DFT results

[DFT (LDA)] monoclinic AlGa3N4 (space group Cm): min. internuclear distance = 1.879 Å
[r2SCAN+D4] hexagonal bismuth tellurium iodide (space group P63mc), 2D form, layer count 2 (remark: doubtful): ionization energy = 5.36 eV